DFT results

A (0001)-oriented surface of CuGePSe [No. 160] (terminated by P over Ge) was studied in r2SCAN, where its work function equals 5.1 eV.